DFT results

Calculations on AlH2Cl(ads) → AlHCl(ads) + H(ads) on the Mo(110) surface with harmonic transition-state theory on r2SCAN+rVV10//rev-vdW-DF2 (remark: the same calculation in rev-vdW-DF2 missed its lab check on barriers) yield a log10(k_f/s⁻¹) at 200 °C of 12.7, a log10(k_f/s⁻¹) at 300 °C of 12.7, a log10(k_f/s⁻¹) at 400 °C of 12.7, a log10(k_rev/s⁻¹) at 300 °C, per site at unit coverages of 9.8 and a log10 of the reaction probability per gas-surface collision at 300 °C of 0.0.